DFT results

* Si, Ge–C complex (Ge(Si)–C(i)), charge -1, spin 1/2, about Cs symmetry, nucleus: Si with 4 Si at 2.37 to 2.44 Å, 3.37 Å from the atom with the most spin: PBEsol on HSE06 geometries Voronoi spin population of the atom 0.034 electrons